Simulation summary

Formula & Symmetry & System & Functional & Calculated smallest direct gap [eV] \\
\hline
orthorhombic H$_{2}$Mg$_{2}$SiO$_{5}$ & Imm2 & +2% (001) biaxial strain, out-of-plane dimension fixed & HSE06@PBE & 6.333 \\